DFT results

In6GaP4As3 (R3m) by r2SCAN meta-GGA -> lattice parameter a 4.194 Å, unit-cell edge length c 71.99 Å, mass per unit volume 5.031 g/cc, average nearest-neighbour interatomic distance 2.544 Å
InLiNa₂Br₂Cl₄ (P1) by DFT (PBEsol) -> B0 14 GPa
Ag₂Te₂Se (C2/m) by PET-MAD-S 1.6 (machine-learned potential) (remark: without LO-TO splitting) -> highest phonon wavenumber at q = 0 (without LO–TO splitting) 190 1/cm
Ba₂Cu₃AgO₄ (barium copper silver oxide) (C2/m), +1% uniaxial deformation along [010] by HSE06 hybrid DFT -> computed bandgap 2.81 eV
LaAuTe₂ (lanthanum gold telluride) (Pnnm) by DFT (PBEsol) -> computed smallest valence-to-conduction band gap at the same k-point 1.278 eV
Ag2SrCdCl6 (R3) by DD-r2SCANH -> computed bandgap 5.26 eV
V2NbFe (Fm-3m) by HSE06 hybrid DFT -> E_f 0.34 eV per atom
KRb₂TlCl₆ (potassium rubidium thallium chloride) (R-3) by WC -> lowest zone-center optical phonon frequency (negative if imaginary) 50.80 1/cm